DFT results

At the ωB97X-D3(BJ) level, gaseous Zr(GeH3)Cl3⁻ (doublet, anion of: trichloro(germyl)zirconium) shows a largest chlorine–zirconium–germanium bond angle of 118 degrees.